Crystal; Space group; System; Theory; Lowest optical phonon at the zone centre (negative if imaginary) [cm⁻¹]
Si2GeSn; P-4m2; -3% uniaxial strain along [001], other dimensions held; DFT (r2SCAN); 79.98
Tl2Ga2SbBi3; Pm, no. 6; -; MACE-MPA-0 (machine-learned potential); 20.03
TiAs; Fm-3m, no. 225; -3% equibiaxial strain in (001); PET-OMat-S (machine-learned potential); 232.0
TiMoN2; Pmm2; -; SevenNet-0 (machine-learned potential); 127.9